Task: estimate the DFT (PBEsol) result for the (11-20) surface of CeAl2Ge2 in P-3m1 (6.4 Å film).
Answer: computed band gap 0.00 eV

Task: estimate the HISS result for the (10-10) face of Mg-Hf-Pt-Zn compound MgHf2Pt4Zn in R-3m (3.9 Å film).
Answer: computed band gap 0.00 eV

Task: estimate the DFT (r2SCAN) result for Sr3Ca5Ni2S12 (strontium calcium nickel sulfide) in R32.
Answer: computed band gap 0.53 eV

Task: estimate the DFT (r2SCAN) result for the (001) face of Nb-Mn-Ru compound Nb6Mn5Ru in Immm (6.5 Å film).
Answer: computed band gap 0.00 eV